Computed values

| crystal | system | functional | remark | In 1s binding energy shift without final-state effects, relative to the In average in the defect-free film [eV] | defect-induced initial-state shift in the In 1s binding energy of the same atom [eV] |
|---|---|---|---|---|---|
| InGaZnO4 (amorphous, low density, 5.24 g/cm³) | In atom (bonded to 5 O; 2.62 Å from the defect) at an O vacancy holding two H (charge +2; as one H on metal and a hydroxyl; the missing O was bonded to 2 In and 2 Zn; nearest metals Zn at 1.9 Å, Zn at 2.0 Å, In at 2.3 Å, In at 2.7 Å and Ga at 3.5 Å) | r2SCAN | not checked against measurements; a learned potential made the glass; without the cell's charged background, about 0.2 eV higher per unit of positive charge; with the core hole its sign may differ | 0.08 | -0.26 |